First-principles data

compound; space group; case; method; remark; result
tetragonal FeTlAl; I4mm, No. 107; -; LDA; doubtful; volume 15.2 Å³/atom
monoclinic Ga4Al2P3As3; Pm, No. 6; +3.6% axial strain in the [100] direction; r²SCAN; -; volume 22.0 Å³/atom
rhombohedral Ru2RhNi2Ga5; R-3m, No. 166; -; OFR2; -; density of states within about 0.2 eV of the Fermi level 0.412 states/eV per atom
monoclinic VPtS2Se2; Pm, No. 6; in the TaPtS2Se2 lattice; OFR2; -; largest spin moment on one atom 1.185 μB
rhombohedral Pb4SrTe5; R-3m, No. 166; +1.6% (0001) biaxial strain; r²SCAN; -; mean electron mass 0.20 m_e
scheelite-type BaWO4; -; -2.25% (001) biaxial strain; HSE06@PBE; -; computed band gap 6.51 eV
tetragonal La2ScAg; I4/mmm, No. 139; -; RPA@r2SCAN; doubtful: it includes the strain energy of another functional's geometry; energy of formation -0.05 eV/atom
Fe2CoPd3; P2/m; -; PET-OMat-S (machine-learned potential); -; bulk modulus 145 GPa
trigonal TiPt2Se3Te3; P3m1, No. 156; -; r2SCAN+D3(BJ); -; volume 23.6 Å³/atom
triclinic TeSe3O; P1, No. 1; +1.5% axial strain in the [010] direction; HSE06; -; computed band gap 1.78 eV
orthorhombic MnFe2Co2; Fmm2, No. 42; -; SevenNet-0 (machine-learned potential); doubtful: it relaxed to a cell whose proportions differ from the given one's by over 8%; lowest optical phonon at the zone centre (negative if imaginary) -59.78 cm⁻¹
orthorhombic In3GaAs2Sb2; Pmm2, No. 25; -; PET-MAD-S 1.6 (machine-learned potential); -; elastic Debye temperature 226.5 K
tetragonal Ta5Mn4Ni; P4/mmm, No. 123; external pressure of 4 GPa; r²SCAN; -; density of states within about 0.2 eV of the Fermi level 0.561 states/eV per atom
monoclinic Ca2ScRuO6; C2/m, No. 12; -; HSE06; -; computed band gap 1.97 eV
orthorhombic RuGeO4; Cmmm, No. 65; in the RuWO4 lattice; PBEsol; -; computed band gap 0.00 eV
orthorhombic Cs4Au2PAs; Amm2, No. 38; -; PET-OMat-S+D3(BJ) (machine-learned potential); without LO-TO splitting; top optical phonon 289 cm-1